First-principles data

NaCuO [I4/mmm], element: Na / r²SCAN / mean binding energy of the Na: 3.31 eV / mean voltage for removing all the Na: 3.31 V / swelling with the Na, against the emptied crystal: 58.2 % / energy above rivals with all the Na removed: 757 meV per atom / energy above rivals once emptied of Na: 757 meV per atom
NaV4O8 [P41, #76], element: Na / r2SCAN+U / mean binding energy of the Na: 2.83 eV / mean voltage for removing all the Na: 2.83 V / swelling with the Na, against the emptied crystal: 0.7 % / energy above rivals with all the Na removed: 54 meV per atom / largest strain on taking out all its Na: 0.3 %